First-principles data

DD-r2SCAN gives Tc replacing Ge in tetragonal germanium(IV) oxide (M_tot = 1 μ_B at q = +2, M_tot = 2 μ_B at q = +1) (remark: such barriers missed their lab check, and real ones can be far lower) a classical activation energy for hole capture at charge +1, from the CC diagram of 0.00 eV and a Marcus activation energy for hole capture by the defect in charge state +1 of 0.00 eV.
hybrid DFT (HSE06) predicts that Nb replacing Mg in magnesium monoxide (M_tot = 2 μ_B at q = +1, M_tot = 3 μ_B at q = 0) (remark: the carrier changes its orbital on the way; such barriers missed their lab check, and real ones can be far lower) has an electron capture barrier Eb (classical, CCD, initial charge state q = +1) of 0.08 eV, a Marcus activation energy for electron capture by the defect in charge state +1 of 0.08 eV and a Marcus activation energy for hole capture by the defect in charge state 0 of 2.35 eV.
hybrid DFT (HSE06) predicts that the Ge–Se complex (Ge_Si–Se_Si) in elemental silicon (M_tot = 1 μ_B at q = +1, M_tot = 0 μ_B at q = 0) (remark: from an extrapolated curve; such barriers missed their lab check, and real ones can be far lower) has an electron capture barrier Eb (classical, CCD, initial charge state q = +1) of 0.82 eV.
DFT (r2SCAN) gives Cl on O's site in α-Al2O3 in R-3c (net spin 1 μB at charge 0 and 0 μB at charge -1) (remark: one charge is never the lowest (negative U); such barriers missed their lab check, and real ones can be far lower) an electron capture barrier Eb (classical, CCD, initial charge state q = 0) of 0.18 eV.
DD-r2SCAN gives W replacing Ti in rutile titanium(IV) oxide (M_tot = 0 μ_B at q = +2, M_tot = 1 μ_B at q = +1) (remark: depends on the cell's size; the host also self-traps holes; such barriers missed their lab check, and real ones can be far lower) a classical activation energy for hole capture at charge +1, from the CC diagram of 1.18 eV.
hybrid DFT (HSE06) gives Zn on Hf's site in HfZrO4 in Pc (net spin 0 μB at charge 0 and 1 μB at charge -1) (remark: one charge is never the lowest (negative U); one vibration describes it poorly; the host also self-traps holes; such barriers missed their lab check, and real ones can be far lower) a classical activation energy for hole capture at charge -1, from the CC diagram of 0.44 eV.
DFT (r2SCAN) gives Re replacing Ga in β-gallium sesquioxide (at the Ga site with 4 O neighbors (average distance 1.84 Å), spin moment 0 μB in the +4 charge state and 1 μB in the +3 charge state, with the +3 charge state in a metastable structure) (remark: one vibration describes it poorly; the host also self-traps holes; such barriers missed their lab check, and real ones can be far lower) a classical activation energy for hole capture at charge +3, from the CC diagram of 0.38 eV and a Marcus activation energy for hole capture by the defect in charge state +3 of 0.22 eV.
DFT (r2SCAN) gives the P–H complex (P_C–H_i) in 4H-carborundum (cubic-like C lattice site (k), N↑ − N↓ = 0 at charge +2 and 1 at charge +1 (moments in μB), local-minimum but not lowest-energy structure at charge +1) (remark: one charge is never the lowest (negative U); it has rearranged away from the named sites; the pair isn't bound at some charges; from an extrapolated curve; such barriers missed their lab check, and real ones can be far lower) an electron capture barrier Eb (classical, CCD, initial charge state q = +2) of 0.01 eV and a Marcus activation energy for electron capture by the defect in charge state +2 of 0.01 eV.
DFT (r2SCAN) gives the Ge–Hf complex (Ge_Si–Hf_Si) in β-trisilicon tetranitride (M_tot = 0 μ_B at q = 0, M_tot = 1 μ_B at q = -1) (remark: one charge is never the lowest (negative U); the pair isn't bound at some charges; such barriers missed their lab check, and real ones can be far lower) an electron capture barrier Eb (classical, CCD, initial charge state q = 0) of 0.00 eV, a Marcus activation energy for electron capture by the defect in charge state 0 of 0.00 eV, a classical activation energy for hole capture at charge -1, from the CC diagram of 1.93 eV and a Marcus activation energy for hole capture by the defect in charge state -1 of 2.32 eV.
hybrid DFT (HSE06) predicts that a vacant O site in ceria (ceric oxide) (M_tot = 1 μ_B at q = +1, M_tot = 2 μ_B at q = 0) (remark: the carrier changes its orbital on the way; a real capture probably passes through an excited state; from an extrapolated curve; such barriers missed their lab check, and real ones can be far lower) has an electron capture barrier Eb (classical, CCD, initial charge state q = +1) of 0.00 eV, a Marcus activation energy for electron capture by the defect in charge state +1 of 0.00 eV, a classical activation energy for hole capture at charge 0, from the CC diagram of 1.29 eV and a Marcus activation energy for hole capture by the defect in charge state 0 of 1.69 eV.
HISS gives the C–Si complex (C_O–Si_Hf) in baddeleyite-type hafnium(IV) oxide (O site surrounded by 4 Hf atoms averaging 2.20 Å away, m_tot(q = +1) = 1 μB, m_tot(q = 0) = 0 μB) (remark: it has rearranged away from the named sites; one charge is never the lowest (negative U); such barriers missed their lab check, and real ones can be far lower) an electron capture barrier Eb (classical, CCD, initial charge state q = +1) of 0.27 eV and a Marcus activation energy for electron capture by the defect in charge state +1 of 0.21 eV.
DD-r2SCAN gives C on Al's site in wurtzite AlN in P63mc (net spin 1 μB at charge -2 and 0 μB at charge -3, in a metastable form at charge -3) (remark: it has rearranged away from the named sites; one charge is never the lowest (negative U); one vibration describes it poorly; such barriers missed their lab check, and real ones can be far lower) an electron capture barrier Eb (classical, CCD, initial charge state q = -2) of 0.83 eV, a Marcus activation energy for electron capture by the defect in charge state -2 of 0.08 eV and a Marcus activation energy for hole capture by the defect in charge state -3 of 2.35 eV.
DFT (r2SCAN) predicts that the Al–vacancy complex (Al_Ga–Va_Ga) in indium gallium zinc oxide in P2/m, no. 10 (cation-ordered structure, total magnetic moment 1 μB for q = -2 and 0 μB for q = -3, metastable configuration at q = -3) (remark: the carrier changes its orbital on the way; from an extrapolated curve; such barriers missed their lab check, and real ones can be far lower) has a classical activation energy for hole capture at charge -3, from the CC diagram of 0.15 eV.
HISS predicts that N on O's site next to a vacancy of O in bixbyite In2O3 in Ia-3 (net spin 1 μB at charge +2 and 0 μB at charge +1, in a metastable form at charge +1) (remark: one charge is never the lowest (negative U); such barriers missed their lab check, and real ones can be far lower) has an electron capture barrier Eb (classical, CCD, initial charge state q = +2) of 0.09 eV and a Marcus activation energy for electron capture by the defect in charge state +2 of 0.06 eV.
DFT (r2SCAN) predicts that As replacing Zn in zinc monoxide (M_tot = 0 μ_B at q = +3, M_tot = 1 μ_B at q = +2) (remark: one charge is never the lowest (negative U); such barriers missed their lab check, and real ones can be far lower) has a classical activation energy for hole capture at charge +2, from the CC diagram of 0.00 eV.
DD-r2SCAN predicts that the Ca–P complex (Ca_Ga–P_N) in gallium mononitride (spin-polarized, total moment 0 μB at charge state +1 and 1 μB at charge state 0, not the lowest-energy structure but a metastable one at charge state 0) (remark: a lower electronic state was found; the carrier changes its orbital on the way; one vibration describes it poorly; from an extrapolated curve; such barriers missed their lab check, and real ones can be far lower) has an electron capture barrier Eb (classical, CCD, initial charge state q = +1) of 0.00 eV.
HISS gives the F–vacancy complex (F_O–Va_O) in alpha-quartz silicon(IV) oxide (spin-polarized, total moment 1 μB at charge state 0 and 0 μB at charge state -1, not the lowest-energy structure but a metastable one at charge state 0) (remark: it has rearranged away from the named sites; one vibration describes it poorly; such barriers missed their lab check, and real ones can be far lower) an electron capture barrier Eb (classical, CCD, initial charge state q = 0) of 0.03 eV, a Marcus activation energy for electron capture by the defect in charge state 0 of 0.05 eV and a Marcus activation energy for hole capture by the defect in charge state -1 of 0.31 eV.
hybrid DFT (HSE06) gives the Ge–H complex (Ge_C–H_i) in cubic diamond (carbon) (M_tot = 0 μ_B at q = +1, M_tot = 1 μ_B at q = 0) (remark: it has rearranged away from the named sites; the pair isn't bound at some charges; from an extrapolated curve; such barriers missed their lab check, and real ones can be far lower) an electron capture barrier Eb (classical, CCD, initial charge state q = +1) of 1.56 eV.
DD-r2SCAN predicts that Mg replacing Cu in red copper oxide in Pn-3m, no. 224 (M_tot = 0 μ_B at q = +1, M_tot = 1 μ_B at q = 0) (remark: it has rearranged away from the named sites; from an extrapolated curve; such barriers missed their lab check, and real ones can be far lower) has an electron capture barrier Eb (classical, CCD, initial charge state q = +1) of 0.78 eV.
HISS gives Si replacing La in hexagonal lanthanum sesquioxide (M_tot = 0 μ_B at q = +1, M_tot = 1 μ_B at q = 0) (remark: one charge is never the lowest (negative U); depends on the cell's size; from an extrapolated curve; such barriers missed their lab check, and real ones can be far lower) an electron capture barrier Eb (classical, CCD, initial charge state q = +1) of 0.06 eV and a Marcus activation energy for electron capture by the defect in charge state +1 of 0.07 eV.
DD-r2SCAN gives the Ga–S complex (Ga_Ge–S_Ge) in germanium (M_tot = 0 μ_B at q = +1, M_tot = 1 μ_B at q = 0) (remark: depends on the cell's size; from an extrapolated curve; such barriers missed their lab check, and real ones can be far lower) an electron capture barrier Eb (classical, CCD, initial charge state q = +1) of 0.43 eV.